Computed values

Compound & Space group & Case & Functional & Remark & Energy of formation [eV] \\
\hline
GeNbPd & P-62m, hexagonal & neutral Nb-on-Pd antisite defect (Nb$_{\mathrm{Pd}}$), supercell size: 27 atoms, reference: pure elements & PBEsol & - & 0.07 \\
rock-salt strontium monosulfide & - & neutral vacancy on the Sr sublattice (V$_{\mathrm{Sr}}$), S-rich case, periodic cell with 32 atoms & r2SCAN+D3(BJ)-ATM & - & 3.29 \\
NaSe$_8$Ti$_5$ & C2/m, monoclinic & neutral vacancy on the Se sublattice (V$_{\mathrm{Se}}$) (site 4 of 4), supercell size: 28 atoms, reference: pure elements & LDA & doubtful: it includes the strain energy of another functional's geometry & 2.88 \\
PbSSeSn & Cm, monoclinic & neutral vacancy on the Se sublattice (V$_{\mathrm{Se}}$) (site 2 of 2), supercell size: 36 atoms, reference: pure elements & r2SCAN+rVV10+SOC & doubtful: it includes the strain energy of another functional's geometry & 1.99 \\
ordered Ge$_{2.5}$Si$_{2.5}$C & P1, triclinic & neutral vacancy on the C sublattice (V$_{\mathrm{C}}$) (next to 1 Ge and 3 Si), supercell size: 24 atoms, reference: pure elements & r2SCAN & doubtful: a label or description may not fit the structure that was computed & -0.53 \\
Sc6C2PSe3 & P-1 & neutral Sc interstitial, 36-atom cell, from the pure elements & r2SCAN+D3(BJ)-ATM & - & 4.29 \\
ordered In$_{0.5}$Ga$_{0.125}$Al$_{0.375}$Sb & R3m, rhombohedral & neutral Ga-on-In antisite defect (Ga$_{\mathrm{In}}$) (site 1 of 2), supercell size: 32 atoms, reference: pure elements & MACE-MPA-0 (machine-learned potential) & - & -0.09 \\
Al$_2$BInN$_4$ & P-42m, tetragonal & neutral vacancy on the N sublattice (V$_{\mathrm{N}}$), supercell size: 32 atoms, reference: pure elements & PBEsol+D3 & doubtful: it includes the strain energy of another functional's geometry & 3.23 \\
Ba3RuN3 & P63/m & neutral Ru vacancy, 28-atom cell, from the pure elements & HSE06 & doubtful: it includes the strain energy of another functional's geometry & 3.05 \\
WPd5Cu4 & P4/mmm & neutral W vacancy, 40-atom cell, from the pure elements & PBEsol & - & 2.13 \\
YSc2Rh3 & P4/mmm & neutral Rh-on-Y antisite, 24-atom cell, from the pure elements & optPBE-vdW & doubtful: it includes the strain energy of another functional's geometry & 1.57 \\
TaWMo2N4 & C2 & neutral Ta-on-Mo antisite (site 2 of 2), 24-atom cell, from the pure elements & r2SCAN & - & -1.92 \\
AlAs$_4$BGa$_2$ & Cm, monoclinic & neutral vacancy on the As sublattice (V$_{\mathrm{As}}$) (site 4 of 4), supercell size: 48 atoms, reference: pure elements & PBEsol & - & 3.29 \\
ordered Sc$_{0.375}$Ga$_{0.125}$Al$_{0.5}$N & Cm, monoclinic & neutral Sc self-interstitial (Sc$_{\mathrm{i}}$), supercell size: 32 atoms, reference: pure elements & r2SCAN+rVV10 & - & 5.16 \\
Ag$_{12}$AlMg$_3$ & P4/mmm, tetragonal & neutral Al-on-Mg antisite defect (Al$_{\mathrm{Mg}}$) (site 2 of 2), supercell size: 32 atoms, reference: pure elements & SevenNet-l3i5 (machine-learned potential) & - & 0.31 \\
Zn7Se6Te & Imm2 & neutral Zn vacancy (site 4 of 4), 28-atom cell, from the pure elements & rev-vdW-DF2 & doubtful: it includes the strain energy of another functional's geometry & 2.99 \\
BeCl$_3$Rb & C2/m, monoclinic & neutral vacancy on the Cl sublattice (V$_{\mathrm{Cl}}$) (4-fold site), supercell size: 30 atoms, reference: pure elements & PBEsol & - & 4.48 \\
C$_3$NbTa$_2$W & R3m, rhombohedral & neutral W-on-Ta antisite defect (W$_{\mathrm{Ta}}$) (3-fold site), supercell size: 28 atoms, reference: pure elements & vdW-DF-C09 & doubtful: it includes the strain energy of another functional's geometry & 0.77 \\
TiTa2Nb5 & I4/mmm & neutral Nb-on-Ti antisite, 32-atom cell, from the pure elements & r2SCAN & - & -0.22 \\
Pt$_3$SnSr$_2$ & R-3m, rhombohedral & neutral H in an interstitial position (H$_{\mathrm{i}}$), supercell size: 24 atoms, reference: pure elements & MS0 & doubtful: it includes the strain energy of another functional's geometry & -0.10 \\
SrSnO3 & C2221 & neutral O vacancy (site 3 of 4), 40-atom cell, from the pure elements & r2SCAN & - & 4.22 \\
InAl7As8 & Pmm2 & neutral As vacancy (site 5 of 6), 32-atom cell, from the pure elements & PBEsol & - & 4.03 \\
In$_3$N$_2$P & Cc, monoclinic & neutral N-on-P antisite defect (N$_{\mathrm{P}}$), supercell size: 36 atoms, reference: pure elements & HSE06 & doubtful: it includes the strain energy of another functional's geometry & 1.01 \\
Ca2Ir4ZnP3 & P-4m2 & neutral Ca interstitial, 30-atom cell, from the pure elements & r2SCAN & doubtful & 3.89 \\
Cs2Li2ThSe4 & C2/m & neutral Cs vacancy, 27-atom cell, from the pure elements & MACE-MPA-0 (machine-learned potential) & - & 1.91 \\
Fe$_4$InTa & F-43m, cubic & neutral In-on-Ta antisite defect (In$_{\mathrm{Ta}}$), supercell size: 24 atoms, reference: pure elements & HSE06 & doubtful: it includes the strain energy of another functional's geometry & 0.65 \\
Cu$_2$F$_2$H$_3$KO$_8$P$_2$ & C2/m, monoclinic & neutral vacancy on the O sublattice (V$_{\mathrm{O}}$) (site 1 of 3), supercell size: 36 atoms, reference: pure elements & HSE06 & doubtful: the run may have ended in a false, metastable or unconverged electronic or spin state & 4.21 \\
Mo$_5$N$_4$Ti$_2$V & Pmm2, orthorhombic & neutral vacancy on the Ti sublattice (v$_{\mathrm{Ti}}$) (site 2 of 2), supercell size: 24 atoms, reference: pure elements & PBEsol & - & 3.53 \\
F$_5$Rb$_4$Tl & I4, tetragonal & neutral vacancy on the F sublattice (V$_{\mathrm{F}}$) (6-fold site), supercell size: 40 atoms, reference: pure elements & SevenNet-0+D3(BJ) (machine-learned potential) & - & 4.05 \\
CaCuS$_2$ScTe & Cmcm, orthorhombic & neutral vacancy on the Cu sublattice (V$_{\mathrm{Cu}}$), supercell size: 36 atoms, reference: pure elements & LDA & doubtful: it includes the strain energy of another functional's geometry & 0.45 \\
yttrium hypocarbide electride & R-3m, rhombohedral & neutral vacancy on the Y sublattice (V$_{\mathrm{Y}}$), C-rich case, periodic cell with 36 atoms & MACE-MPA-0 (machine-learned potential) & - & 2.61 \\
MgCu2P2O8 & P1 & neutral P-on-Cu antisite (site 2 of 2), 26-atom cell, from the pure elements & HSE06 & doubtful: it includes the strain energy of another functional's geometry & 1.62 \\